{"formula": "As3 Mn4 Rh2", "sg": "Amm2, #38", "xc": "DFT (r2SCAN)", "logarithmic volume derivative of the magnetic moment": 0.67, "bulk modulus [GPa]": 110}
{"formula": "Ca3 Ga9 In2", "sg": "Immm, #71", "xc": "DFT (r2SCAN)", "n(In 5s) per atom summed over filled states": 1.1, "EF-referenced center of mass of the occupied In 5s partial DOS [eV]": -5.44, "n(In 5p) per atom summed over filled states": 2.0, "EF-referenced center of mass of the occupied In 5p partial DOS [eV]": -3.77, "n(Ga 4s) per atom summed over filled states": 1.2, "EF-referenced center of mass of the occupied Ga 4s partial DOS [eV]": -6.36}
{"formula": "ScTi3S6", "sg": "P-1", "xc": "DFT (r2SCAN)", "bulk resistivity times mean free path along the axis where the product is largest [×10⁻¹⁶ Ω m²]": 278}
{"formula": "O8 V3 Zn1", "sg": "Iba2, #45", "xc": "r2SCAN+U", "magnetization [T]": 0.079}